| crystal | system | theory | remark | result |
|---|---|---|---|---|
| a 3-atom Rh cluster on bare CoSi2(111), ending in a Si-Co-Si trilayer | lowest form found, including any reaction with the surface | RPBE | the same calculation in r2SCAN+rVV10 missed its lab check; it reacts with the surface, and a lower structure may well be missing | E$_{b}$ = [n E$_{adatom}$/slab − E$_{cluster}$/slab − (n − 1) E$_{slab}$]/n -0.61 eV; formation energy per metal atom (reference: bulk metal) -0.25 eV; E$_{b}$ = (E$_{slab}$ + n E$_{atom}$ − E$_{cluster}$/slab)/n 5.23 eV |
| single Ti adatom on α-cristobalite SiO2(101) with 4.9 single silanols per nm² | without surface reaction | HSE06+D3(BJ)//r2SCAN+rVV10 | the same calculation in r2SCAN+rVV10 missed its lab check | energy released on adsorbing a free atom from vacuum (positive if exothermic) 1.00 eV |
| non-crystalline In–Ga–Zn oxide with [In]:[Ga]:[Zn] = 2:1:3 | In atom (neighbours O at 2.13, 2.13, 2.20, 2.20 and 2.58 Å; H at 1.88 Å; nearest metal In at 3.16 Å; 1.88 Å from the defect) at an O vacancy holding two H (charge 0; as two H on metals; the missing O was bonded to 1 In and 2 Zn; nearest metals Zn at 2.2 Å, In at 2.2 Å, Zn at 2.4 Å, In at 2.9 Å and Zn at 3.2 Å) | HSE06 on r2SCAN geometries | such values missed their lab check, which had only other elements; a learned potential made the glass | ¹¹⁵In C_Q 231 MHz; electric-field-gradient (EFG) asymmetry η 0.57 |
| corundum (aluminium oxide) | interstitial hydrogen atom ($\mathrm{H_{i}}$), charge 0, spin 1/2, about S6 symmetry, nucleus: O with 4 Al at 1.86 to 1.98 Å and 1 H at 2.03 Å, 2.03 Å from the atom with the most spin, mean of 6 alike | r2SCAN on HSE06 geometries | this charge is never the stable one | ¹⁷O nuclear quadrupole coupling e²Qq/h 2.16 MHz; net spin within the atom's Voronoi cell 0.052 electrons |